θ-alumina (C2/m), Al-site Mg, on the Al site with 6 O neighbours at a mean 1.93 Å, net spin 2 μB at charge +1 and 1 μB at charge 0 by HSE06 (remark: such energies were too low in their lab check) -> vertical emission energy if radiative (electron capture at charge +1) 5.20 eV, vertical photoionization energy (hole release from charge +1) 1.38 eV
SiC (F-43m), in uniaxial strain normal to (110), lateral lattice held by r2SCAN -> true tensile stress (at 1.2% tensile strain) 6.21 GPa, true tensile stress (at 3% tensile strain) 14.7 GPa, true tensile stress (at 6% tensile strain) 26.9 GPa, true tensile stress (at 9% tensile strain) 36.7 GPa, true tensile stress (at 12% tensile strain) 44.3 GPa, true tensile stress (at 15% tensile strain) 50.0 GPa
first intermediate in the aqueous cleavage of the Al-O bond of Al(OH)2(H2O)-OSi(OH)3 (a cluster model of a silicate of Al) by NH3, 3 further explicit waters, etchant at 1 mol/L, a path on which the metal first binds the new group; at this point: with the bond whole and a new group other than water on the metal by ωB97M-V/SMD//B3LYP-D4 -> Al-N Wiberg bond order (new bond) 0.35
excess Rh atom in non-crystalline ZnSnO3, Fermi level at mid-gap by r2SCAN+rVV10 on r2SCAN geometries (remark: not checked against measurements; a learned potential made the glass) -> most stable charge state 3 e
In2O3 (Ia-3), bixbyite-type structure, in shear on (011) along [1-11], other stresses relaxed by r2SCAN -> volume change (at 21% shear strain) -0.5 %, volume change (at 24.5% shear strain) -0.3 %, volume change (at 28% shear strain) 0.5 %
surface reaction Si3H8* → SiH3SiHSiH3* + H* on the (110) face of CsCl-type RuSi with mixed Ru–Si termination and 6.2 preadsorbed CO per nm², 0.97 nm² cell by harmonic transition-state theory on rev-vdW-DF2 (remark: this method missed its lab check on clean surfaces' barriers; it may split as it lands; the barrier may be too high, as the path starts above the reactants' lowest state) -> log10 of the forward rate constant in s⁻¹ (200 °C) 4.1, log10 of the forward rate constant in s⁻¹ (300 °C) 5.7, log10 of the forward rate constant in s⁻¹ (400 °C) 6.8
selenium-doped GaP (F-43m) with a dopant concentration of 3.9×10²⁰ atoms/cm³ (1.56% of the phosphorus replaced), periodic array of neutral dopants, at the undoped r2SCAN lattice, no spin-orbit coupling by r2SCAN (remark: not checked against measurements) -> energy of the conduction valley at L relative to the band edge (undoped host) 0.184 eV, change on doping in the energy of the conduction valley at L relative to the band edge 0.014 eV, energy of the conduction valley at Γ relative to the band edge (undoped host) 0.486 eV, change on doping in the energy of the conduction valley at Γ relative to the band edge -0.045 eV
MFM capacitor of P4mm-phase BaTiO3 (001) with its O-terminated RuO2(110) top and bottom electrodes shorted, 11 cation planes thick, ending in BaO, rutile RuO2 strained to fit the film, single domain, polarity named as it started, at the interface that the polarization points toward by r2SCAN+rVV10 (remark: not checked against measurements; the film didn't stay uniform, so its phase and any polarization are only the starting ones; an interface reacted) -> areal density of contacts from the film's Ba to the electrode's Ru 16.5 per nm², shortest length of contacts from the film's Ba to the electrode's Ru 3.31 Å, mean length of contacts from the film's Ba to the electrode's Ru 3.82 Å